Calculated properties

monolayer of MoS2, one impact of a neutral 25 eV Cl atom, incident along the normal, on a line that passes 1.44 Å from S at the top and 1.89 Å from S at the top, slab at 0 K, depths below the host's highest atom, negative above it
functional: r2SCAN molecular dynamics
remark: one trajectory, not a mean
projectile depth in the 0.8 fs snapshot: -3.41 angstrom
projectile depth in the 6.1 fs snapshot: -2.78 angstrom
projectile depth in the 11.5 fs snapshot: -2.15 angstrom
projectile depth in the 16.9 fs snapshot: -1.52 angstrom
projectile depth in the 22.6 fs snapshot: -0.90 angstrom
projectile depth in the 25.5 fs snapshot: -0.63 angstrom

bare (110)-oriented RuAl surface, ordered monolayer of the sulfonic acid C10H5F17O3S (R-SO3H → RSO3* + ½ H2, R = 1H,1H,2H,2H-perfluorodecyl), molecules packed at 3.19 per nm², 2 to a cell
functional: optB88-vdW on rev-vdW-DF2 geometries
remark: this kind of calculation missed its lab check; r2SCAN+rVV10's magnetism here may be an artefact; such changes were mostly too negative; noisy by about 0.05 eV
Φ_coated − Φ_uncoated: 0.52 eV